Calculated properties

According to r²SCAN on HSE06 geometries, the V_C-Ge_C associate in diamond (C) (charge -1, spin 1/2, about C2h symmetry, nucleus: C with 4 C at 1.52 to 1.56 Å, 1.52 Å from the atom with the most spin, mean of 4 alike) (remark: in a test radical the isotropic part was over 25% off the all-electron value) has an isotropic ¹³C hyperfine coupling a of -6.68 MHz and an axial ¹³C hyperfine coupling b (A∥ = a + 2b) of 1.66 MHz.

According to hybrid DFT (HSE06), a fluorine interstitial neighboring a vanadium dopant on a silicon site in 4H-SiC (4H polytype, charge -2, spin 1, on the hexagonal site of Si, about Cs symmetry, nucleus: C with 3 Si at 1.81 to 1.88 Å and 1 V at 2.08 Å, 2.08 Å from the atom with the most spin, mean of 3 alike) has an isotropic ¹³C hyperfine coupling a of -12.1 MHz, an axial ¹³C hyperfine coupling b (A∥ = a + 2b) of -0.15 MHz, a net spin on the atom (in its Voronoi cell) of -0.013 electrons, a net s spin on the atom (in its PAW sphere) of -0.004 electrons and a net p spin on the atom (in its PAW sphere) of -0.023 electrons.